Calculated properties

## amorphous oxide of In and Zn in the atomic ratio 1:2, O atom (bonded to 3 In and 1 Zn; 3.23 Å from the defect) at an O vacancy (charge 0; the missing O was bonded to 2 In and 2 Zn; nearest metals Zn at 1.7 Å, In at 1.8 Å, In at 2.1 Å, Zn at 2.9 Å and Zn at 3.5 Å)
HSE06 on r2SCAN geometries results
remark: such values missed their lab check; a learned potential made the glass; it may ionize in a larger cell; the sign means little, as η is near 1
quadrupole coupling C_Q of ¹⁷O: -2.61 MHz